Computed values

We ran r2SCAN meta-GGA on the (100) surface of BaMnFeP2 (space group I-4m2) (7.6 Å film) and found that its net magnetization is 0.9 μ_B/atom.